Task: estimate the DFT (r2SCAN) result for a Si vacancy near the interface of nitrided SiO2 on the polar faces of 4H-SiC (5.8 Å into the 4H-SiC from interface 1, the Si face, (0001), of 4H-SiC against nitrided SiO2, at a site bonded to 4 C) (remark: one site in one model; shallow levels aren't counted; the defect moves or rebonds away from this site; includes a wider rearrangement of the stack).
Answer: lowest-formation-energy charge state with the Fermi level at the valence band edge of 4H-SiC 2 e and equilibrium defect charge with E_F aligned to the bottom of the conduction band of 4H-SiC -2 e